hybrid DFT (HSE06) predicts that triclinic ScLuGeSiO₇ in #1 (remark: doubtful: it includes the strain energy of another functional's geometry) has a mixing enthalpy with respect to Cm Sc₂GeSiO₇ and Cm Lu₂GeSiO₇ of -0.443 meV per atom.